First-principles data

We ran RPBE on the Al-site vacancy at the Al/Ru-terminated surface of the Os2Al3-type Ru2Al3(103) slab (unreconstructed, termination with the lowest surface energy) (remark: the same calculation in r2SCAN missed its lab check on pure metals' adatoms; a lower path may exist; uses lower magnetic states in which it wasn't relaxed) and found that its migration barrier perpendicular to [010] is 1.67 eV and its activation energy for diffusion perpendicular to [010] (formation + migration), stoichiometric crystal at 300 °C is 2.46 eV.